With r2SCAN, we obtain for LaNdZr2O7 [Imma] a per-atom electron population of the occupied La(5d) states of 1.1, a band center ε_5d − E_VBM of occupied La states of -2.33 eV, a per-atom electron population of the occupied La(4f) states of 0.2, a band center ε_4f − E_VBM of occupied La states of -1.26 eV, a per-atom electron population of the occupied Nd(5d) states of 1.1 and a band center ε_5d − E_VBM of occupied Nd states of -2.32 eV. With r²SCAN+rVV10, we obtain for C24H10Cl4N2 [C2/c] a per-atom electron population of the occupied C(2p) states of 2.6, a band center ε_2p − E_VBM of occupied C states of -5.36 eV, a per-atom electron population of the occupied H(1s) states of 0.7, a band center ε_1s − E_VBM of occupied H states of -6.15 eV, a per-atom electron population of the occupied N(2p) states of 3.5 and a band center ε_2p − E_VBM of occupied N states of -4.24 eV. With r2SCAN, we obtain for Ti3In [Pm-3m] a per-atom electron population of the occupied Ti(3d) states of 2.9, a normalized first moment of the occupied Ti 3d projected density of states about E_F of -1.48 eV, a per-atom electron population of the occupied In(5s) states of 1.2, a normalized first moment of the occupied In 5s projected density of states about E_F of -6.39 eV, a per-atom electron population of the occupied In(5p) states of 2.9 and a normalized first moment of the occupied In 5p projected density of states about E_F of -2.43 eV. Calculations on TiMnFe [Imma] with r2SCAN yield a per-atom electron population of the occupied Ti(3d) states of 2.9, a normalized first moment of the occupied Ti 3d projected density of states about E_F of -1.74 eV, a per-atom electron population of the occupied Mn(3d) states of 5.9, a normalized first moment of the occupied Mn 3d projected density of states about E_F of -2.04 eV, a per-atom electron population of the occupied Fe(3d) states of 6.8 and a normalized first moment of the occupied Fe 3d projected density of states about E_F of -2.23 eV.